- Ni$_{6}$Zn$_{8}$Ga [R$\bar{3}$], (0001) face, 9.7 Å film: SOGGA work function 4.15 eV
- ZrNiGe [P63mc], (10-10) surface, 3.5 Å film: DFT (PBEsol) work function 4.71 eV
- Zr$_{4}$Al [I4/m], (001) face, 8.5 Å film: DFT-LDA work function 3.91 eV
- Rb [I4/mmm], (001) face, 5.3 Å film: HISS work function 1.94 eV; vs expt.: Rb (phase not stated): work function = 2.16 eV (relatively uncertain value, photoemission)
- Cr$_{4}$N [Fdd2], (110) face, 9.4 Å film: HSE06 hybrid DFT work function 3.72 eV
- V$_{2}$RhPd$_{2}$ [I4/mmm], (110) face, 7.6 Å film: r²SCAN+SOC work function 4.58 eV
- Zr$_{2}$Al$_{3}$ [P4/m], (110) face, 18.7 Å film: r²SCAN+D3(BJ) work function 3.59 eV
- Ir$_{4}$Rh [R$\bar{3}$m], (10$\bar{1}$1) face, 7.0 Å film: r2SCAN meta-GGA work function 5.21 eV